We ran r2SCAN on ordered LaIn₀.₅Al₂.₅ (Amm2) and found that its density of states at the Fermi level is 0.33 per eV per atom.
We ran r2SCAN on ZnNa₆Si₂ (C2/m) and found that its energy spacing of the two uppermost valence bands is 0.29 eV.
We ran r2SCAN on In₂La₅ (Ibam) and found that its In 5p PDOS per atom integrated over occupied states is 2.1 and its occupied In 5p band center relative to the Fermi level is -1.32 eV.
We ran r2SCAN+rVV10 on ScSrCsBr₆ (P3̄1c) and found that its electron effective mass is 32.00 m_e.
When brackebuschite (Pb₂MnV₂O₉H) is calculated with r2SCAN+U, the absolute value of eQV_zz/h at the hydrogen nucleus is 0.198 MHz and the H NQR frequency ν_NQR (highest line) is 0.151 MHz.
When ordered Zr₀.₇₅Ti₀.₂₅Zn₂ (R3m) is calculated with r2SCAN, the site-resolved magnetic moment (Ti) is 1.37 μ_B.
When Zn₉Pt₂Ba₃ (Immm) is calculated with r2SCAN, the imaginary part of the interband dielectric function at 3 eV is 9.0 and the imaginary part of the interband dielectric function at 5 eV is 4.6.
When GaNiLi₂O₄ (P2/m) is calculated with r2SCAN+U shifted to the HSE06 gap, the long-wavelength index of refraction is 2.22, the high-frequency dielectric constant is 4.95, the RI at 589 nm is 2.67, the optical anisotropy Δn in the long-wavelength limit is 0.345, the 589 nm birefringence is 0.642 and the direct absorption edge (α = 1 μm⁻¹) is 2.23 eV.
We ran r2SCAN+rVV10 on SnCrNaSe₄ (Pm) and found that its Cr 3d PDOS per atom integrated over occupied states is 4.7, its DOS-weighted average of E − E_VBM over occupied Cr 3d states is -1.91 eV, its Sn 5s PDOS per atom integrated over occupied states is 1.3, its DOS-weighted average of E − E_VBM over occupied Sn 5s states is -7.60 eV, its Sn 5p PDOS per atom integrated over occupied states is 2.1 and its Se 4p PDOS per atom integrated over occupied states is 4.6.
When AgPt₂Ca₃ (Cmmm) is calculated with r2SCAN, the Pt 5d PDOS per atom integrated over occupied states is 9.5, the occupied Pt 5d band center relative to the Fermi level is -2.81 eV, the Ag 4d PDOS per atom integrated over occupied states is 9.9 and the occupied Ag 4d band center relative to the Fermi level is -5.24 eV.
We ran r2SCAN on CaAl2 (P63/mmc) and found that its unscreened free-electron (Drude) plasma energy is 2.53 eV, its smallest principal Drude plasma energy ħω_p is 1.84 eV, its lowest bulk plasmon energy is 12.82 eV, its −Re(ε)/Im(ε) at a wavelength of 633 nm is 0.22, its total solar absorptance of an opaque surface is 42 % and its fraction of daylight transmitted by a 10-nm-thick film is 17 %.
When Li2EuYF8 (I-4) is calculated with r2SCAN, the net spin moment is 0.50 μB/atom.